Crystal, Space group, System, Theory, Remark, Result
Cu2Al3, P-3m1, "C at a vacancy of Cu near Cu on Al's site, replacing one 2d Al atom", DFT-PBEsol, not checked against measurements; a lower pair with a displaced host atom isn't counted; may depend on the cell's size, "defect formation energy relative to the lowest-energy C site at the Cu-rich limit where a native defect becomes spontaneous 0.00 eV; defect formation energy relative to the lowest-energy C site at the Al-rich limit where a native defect becomes spontaneous 0.65 eV; formation energy relative to the most stable C site, at the midpoint of the chemical potential range 0.32 eV"
bare Ta(110), -, "N atom (in C6H18N3Si; bonded to 2 C and Si, and to Ta of the surface; one of 2 alike) of reacted SiH(NMe2)3 (split into C6H18N3Si (on Ta) and H (on Ta)), coverage 0.81 per nm²", r²SCAN on r²SCAN+rVV10 geometries, other products may be lower, "atoms-in-molecules (AIM) charge on N in the ground state -1.51 e; final-state partial charge on N from Bader analysis, including the charge of the core hole -1.33 e; change in adsorbate Bader electron population from the ground state to the core-hole state (overestimates electron transfer) 0.57; initial-state N 1s CLS range over like atoms (max − min) 0.06 eV"
wurtzite (B4) ZnO with a bare (10-10) surface, -, "C atom (in CH3; bonded to 3 H, and to Zn of the surface; one of 2 alike) of the adsorbed product of the step AlMe2* → AlMe* + Me* (earlier: AlMe3 monomer dissociates at its bond to Me), coverage 0.75 × 10¹⁴ cm⁻²", r²SCAN on r²SCAN+rVV10 geometries, the product may have lower forms, "atoms-in-molecules (AIM) charge on C in the ground state -0.38 e; final-state partial charge on C from Bader analysis, including the charge of the core hole -1.17 e; change in adsorbate Bader electron population from the ground state to the core-hole state (overestimates electron transfer) 0.41; initial-state C 1s CLS range over like atoms (max − min) 0.18 eV"
clean Mo(110) surface, -, "C atom (bonded to 2 H and 2 C; C-C 1.52 to 1.53 Å) of intact adsorbed BuPO3H2, coverage 0.65 × 10¹⁴ cm⁻²", r²SCAN+rVV10, -, length of the C–H bond 1.10 Å; vertical offset Δz from the highest non-H atom of the pre-adsorption surface 3.6 Å
"Al(CH3)3(ads) on (Al,Sc)-terminated Al3Sc(111) with Br preadsorbed at 7.7 nm⁻²", -, surface cell area 1.16 nm², r²SCAN+rVV10//rev-vdW-DF2, the same calculation in rev-vdW-DF2 missed its lab check on clean surfaces; it binds differently on the clean surface, ΔΔE_ads vs. clean surface (positive = weaker binding) 0.66 eV
hexagonal La2O3, P-3m1, "F on O's site next to Sr on La's site, charge +1, spin 1/2, on the O site with 6 La at a mean 2.73 Å, about C1 symmetry, nucleus: La with 7 O at 2.31 to 2.83 Å, 2.83 Å from the atom with the most spin", DFT-HSE06, "a lower, rearranged state exists; the isotropic part lacks core polarization", lanthanum-139 principal hyperfine constant closest to zero -12.0 MHz; intermediate-magnitude principal value of the ¹³⁹La hyperfine tensor -24.4 MHz; largest-magnitude principal value of the ¹³⁹La hyperfine tensor -25.4 MHz
clean TiN(100) slab, -, "O atom (in C11H10Co2O5; bonded to C, and to Ti of the surface; O-C 1.21 Å, O-surface Ti 2.08 Å) of the adsorbed product of the step CCTBA → CO* + C11H10Co2O5* (CCTBA dissociates at its Co-C bond), coverage 0.86 × 10¹⁴ cm⁻²", r²SCAN ΔSCF on r²SCAN+rVV10 geometries, not checked against measurements; the product may have lower forms, "ΔEB(O 1s) + Φ(adsorbate-free surface), relative to gaseous Co2(CO)6(HC≡CtBu), O bonded to C -4.42 eV; initial-state part of the O 1s shift (relative to O bonded to C in gaseous CCTBA, after adding the adsorbate-free surface's work function) -2.33 eV; final-state (screening) part of the O 1s shift (relative to O bonded to C in gaseous CCTBA, after adding the adsorbate-free surface's work function) -2.09 eV"
ordered ZnSe0.25S0.75, P-43m, "Sn incorporated on the Zn sublattice (SnZn), alloy with ordered site occupancies", DD-RSH-CAM, a charge may not be stable, (+1/+2) level relative to the valence band maximum 1.93 eV; (+1/+2) level's depth below the conduction band minimum 1.78 eV; (0/+1) level relative to the valence band maximum 1.97 eV; (0/+1) level's depth below the conduction band minimum 1.74 eV
substitutional gold on an iridium site in a-Ir45Ta55, -, averaged over the different sites, RPBE on r²SCAN geometries, the same calculation in r2SCAN missed its lab check; a learned potential made the glass; only 2 sites gave a value; sites were chosen for an easy hop of the host's atom, "difference in vacancy-mediated diffusion activation energy from Ir self-diffusion, taken as barrier difference less vacancy binding energy -0.42 eV"
"tetragonal (P42/nmc) Hf0.5Zr0.5O2 with La on 6.25% of the cation sites, Ce on 3.12% of the cation sites and compensating vacancies on 1.56% of the O sites", -, "stress-free, one quasi-random Zr15Hf14La2CeO63 cell", HSE06 on r²SCAN+rVV10 geometries, not checked against measurements, theoretical band-gap energy (counting any defect levels) 3.8 eV
aqueous cleavage of the Ge-H bond of GeH2(GeH3)-H (a cluster model of germanium) by F⁻ with NH4⁺, -, "3 more waters included explicitly, 1 mol dm⁻³ etchant with its components already associated, proceeds directly with no adduct", r²SCAN-D4/SMD//B3LYP-D4, this method missed its lab check, ΔGRC relative to isolated reactants (T = 25 °C) 29.0 kJ mol⁻¹; free energy barrier measured from the isolated reactants at 25 °C for forming Ge–F and breaking Ge–H with H transfer 132.2 kJ mol⁻¹; ΔG(separated reactants → product complex) at 25 °C 43.7 kJ mol⁻¹
gaseous SiH2(OEt)2, -, name: diethoxysilane, binary-encounter-Bethe (BEB) theory on G0W0 levels//ωB97X-D3(BJ), not checked against measurements, ionization rate constant Kiz for Maxwellian electrons at Te = 2 eV 2.5e-16 m³/s; ionization rate constant Kiz for Maxwellian electrons at Te = 3 eV 2.5e-15 m³/s; ionization rate constant Kiz for Maxwellian electrons at Te = 5 eV 2e-14 m³/s; ionization rate constant Kiz for Maxwellian electrons at Te = 10 eV 1.2e-13 m³/s
TaAl3, I4/mmm, "D0₂₂, [111] uniaxial-stress tension (transverse and shear stresses zero)", DFT-r2SCAN, past the first instability in r2SCAN, transverse strain along [1-10] at 30% tensile strain -2.0 %
amorphous In-Ga-Zn oxide (In:Ga:Zn = 2:1:3), -, "Zn atom (bonded to 4 O; 3.13 Å from the defect) at an O vacancy (charge +2; the missing O was bonded to 2 In and 1 Zn; nearest metals Zn at 2.1 Å, In at 2.4 Å, In at 2.8 Å, Zn at 3.1 Å and Zn at 3.1 Å)", DFT-r2SCAN, "not checked against measurements; a learned potential made the glass; includes a lasting rearrangement of the glass; without the cell's charged background, about 0.2 eV higher per unit of positive charge; with the core hole its sign may differ", "initial-state Zn 1s core-level shift (CLS) from the mean Zn binding energy in the defect-free film 0.00 eV; Zn 1s binding energy shift without final-state effects, relative to the same atom in the absence of the defect 0.17 eV"
an adatom of As on free-standing monolayer 2H-MoS2, -, -, DFT-HSE06, "the same atoms are lower as another defect; such sites, shapes and spins missed their lab check", "μ_spin, net, at charge +1 2 Bohr magnetons; nearest-neighbor distance of the As atom (to S) in the +1 charge state 2.24 Å; height of the As atom above the outermost atomic plane (q = +1) 2.20 Å; Bader charge on As (q = +1) 0.55 e; μ_spin, net, at charge 0 1 Bohr magnetons; nearest-neighbor distance of the As atom (to S) in the 0 charge state 2.16 Å"
homogeneous gas reaction in which SnH3(CH3) and AlH3 swap ligands to yield SnH4 and AlH2(CH3), -, -, transition-state theory with Eckart tunneling on CCSD(T)//ωB97X-D3(BJ), "not checked against measurements; its basis overbinds saddles with such heavy atoms, so the barrier is probably too low", log10 of the high-pressure-limit rate constant (cm³ molecule⁻¹ s⁻¹) at 100 °C -19.9; log10 of the high-pressure-limit rate constant (cm³ molecule⁻¹ s⁻¹) at 200 °C -18.4; log10 of the high-pressure-limit rate constant (cm³ molecule⁻¹ s⁻¹) at 300 °C -17.5; log10 of the high-pressure-limit rate constant (cm³ molecule⁻¹ s⁻¹) at 400 °C -16.8